Computed values

Compound, Symmetry, Theory, Compression modulus [GPa], observed
In₅As₃Sb₂, R3m, MACE-MPA-0+D3(BJ) (machine-learned potential), 49, -
Ba₃Zr₂SnO₉, Cmmm, DFT-PBE, 145, -
Na, Im-3m, DFT-r2SCAN, 8, "bulk modulus 6.6 GPa (single crystal, 299 K, from single-crystal elastic constants)"
Mg4AsCl5, P-62m, DFT-PBEsol, 34, -
Mo4S5Te2Se, Pm, PET-MAD-S 1.6+D3(BJ) (machine-learned potential), 44, -
CoAl6, Immm, MEAM (force field), 99, -
Ti₂CrN₃, Immm, PET-OMat-S (machine-learned potential), 241, -
TaNbAs₄, Cm, MACE-MPA-0 (machine-learned potential), 144, -